Simulation summary

Compound & System & Functional & Remark & C_Q (e²qQ/h) of ¹⁷O [MHz] \\
\hline
a-InGaZnO4 model prepared by cooling at 3 K/ps & O atom (bonded to 2 In, 1 Ga and 1 Zn; 3.24 Å from the defect) at an O vacancy holding one H (charge +1; as H on metal; the missing O was bonded to 3 In and 1 Zn; nearest metals Zn at 2.0 Å, In at 2.0 Å, In at 2.7 Å, In at 3.1 Å and Ga at 3.3 Å) & HSE06 on r2SCAN geometries & such values missed their lab check; a learned potential made the glass & 1.71 \\